Computed values

## SrBiTaO6 (P-31c, No. 163), (0001) surface, terminated by half a layer of Sr, with 3 O beneath, from the bulk band edges
r2SCAN results
conduction band minimum below the vacuum level: 3.5 eV